Calculations on AlPtNiHf [F4̄3m] with r2SCAN yield a computed VBM–CBM gap of 0.00 eV.
With r2SCAN, we obtain for GeNbS2 [P63/mmc] a computed VBM–CBM gap of 0.00 eV.
Calculations on MgTi2O4 [I41/a] with HSE06 yield a computed VBM–CBM gap of 1.76 eV.
Calculations on Cu4Se5S [Pmmn] with r2SCAN yield a computed VBM–CBM gap of 0.00 eV.
Calculations on ScPd2Ga2 [Pmmn] with r2SCAN yield a computed VBM–CBM gap of 0.00 eV.
With HSE06, we obtain for Bi2NiTiO6 [R3] a computed VBM–CBM gap of 3.76 eV.
Calculations on C₂₄H₁₆CuF₆O₄ [P1̄] with HSE06 yield a computed VBM–CBM gap of 3.01 eV.
Calculations on C₄H₈N₂NiO₆ [P2₁/c] with HSE06 yield a computed VBM–CBM gap of 5.65 eV.
Calculations on SnSr₃N [Cmmm] with r²SCAN+rVV10 yield a computed VBM–CBM gap of 0.00 eV.
With HSE06, we obtain for Cs2RbTlI4 [P2/m] a computed VBM–CBM gap of 4.22 eV.
Calculations on VSrF₄ [C2/c] with HSE06 yield a computed VBM–CBM gap of 3.70 eV.
With HSE06, we obtain for C₁₀H₉N [P2₁/c] a computed VBM–CBM gap of 3.69 eV.
With HSE06, we obtain for Ag₅LaCl₈ [I4̄] a computed VBM–CBM gap of 3.42 eV.
With HSE06, we obtain for ZnCuPuP₂ [P3m1] a computed VBM–CBM gap of 0.17 eV.
Calculations on La6Sb2TeS3 [C2/m] with HSE06 yield a computed VBM–CBM gap of 0.00 eV.
With HSE06, we obtain for C14H8Cl5O3PS [P-1] a computed VBM–CBM gap of 4.54 eV.
Calculations on RhIn₃Li₄O₈ [R3̄m] with HSE06 yield a computed VBM–CBM gap of 3.70 eV.
Calculations on CoLi₄SiO₆ [C2] with r²SCAN+U yield a computed VBM–CBM gap of 1.64 eV.
Calculations on C₁₂H₁₄O₇ [P2₁] with HSE06 yield a computed VBM–CBM gap of 5.38 eV.
With HSE06, we obtain for CrLiGeTe₃ [P2₁/m] a computed VBM–CBM gap of 0.75 eV.
With HSE06, we obtain for CoNaKBr₄ [P2₁/m] a computed VBM–CBM gap of 4.25 eV.
Calculations on Zn₂Cu₃Ca₄As₅ [P6₃/mmc] with HSE06 yield a computed VBM–CBM gap of 0.60 eV.
Calculations on IrZnRa₂O₆ [Fm3̄m] with HSE06 yield a computed VBM–CBM gap of 1.83 eV.
Calculations on Rb₂N₂Cl [C2/m] with r²SCAN+rVV10 yield a computed VBM–CBM gap of 0.33 eV.
Calculations on GaLaGe₂O₇ [P2₁/c] with HSE06 yield a computed VBM–CBM gap of 4.94 eV.
Calculations on La2YFe9 [R-3m] with r2SCAN yield a computed VBM–CBM gap of 0.00 eV.
Calculations on copper(I) arsenide (Cu₃As) [I4̄3d] with HSE06 yield a computed VBM–CBM gap of 0.00 eV.
Calculations on Pt2Ge [Pnma] with HSE06 yield a computed VBM–CBM gap of 0.00 eV.
Calculations on Cr₃Li₃SiO₈ [R3̄m] with HSE06 yield a computed VBM–CBM gap of 4.98 eV.
Calculations on SnCrTe₄ [Imma] with HSE06 yield a computed VBM–CBM gap of 0.00 eV.
With HSE06, we obtain for In₄GeS₃ [I4/mmm] a computed VBM–CBM gap of 0.00 eV.
With GW (G₀W₀@r²SCAN), we obtain for icosahedral boron arsenide (B₆As) a computed VBM–CBM gap of 3.57 eV. When B6As (R-3m) is measured, the band gap is 3.47 eV.